Simulation summary

- Ti$_{8}$Zn [I4/mmm, No. 139]: r2SCAN free-carrier plasma frequency 1.92 eV, rms Fermi velocity ⟨v_F²⟩^(1/2) 1.88 ×10⁵ m/s, product of resistivity and mean free path 26.9 ×10⁻¹⁶ Ω m², minimum unscreened plasma frequency 1.90 eV, highest plasma frequency ω$_{p}$ in any direction 1.93 eV, best-axis ρλ 26.9 ×10⁻¹⁶ Ω m²
- HfNbB$_{3}$ [Cmcm, No. 63]: r2SCAN ε″ (interband, 3 eV) 15, ε″ (interband, 5 eV) 11
- LaMgAg$_{2}$Al [I-4m2, No. 119]: r2SCAN principal EFG component V$_{zz}$ at the La site 5.76 ×10²¹ V/m², EFG asymmetry parameter η at the La site 0.00, magnitude of the La quadrupole coupling constant 28.7 MHz, highest pure quadrupole resonance frequency of lanthanum 6.15 MHz, principal EFG component V$_{zz}$ at the Mg site -0.43 ×10²¹ V/m², EFG asymmetry parameter η at the Mg site 0.00
- CaNi$_{4}$Cu [P-6m2, No. 187]: r2SCAN elastic stiffness constant C$_{11}$ 207 GPa, elastic stiffness constant C$_{12}$ 86.1 GPa, elastic stiffness constant C$_{13}$ 88.1 GPa, elastic stiffness constant C$_{33}$ 275 GPa, elastic stiffness constant C$_{44}$ 68.5 GPa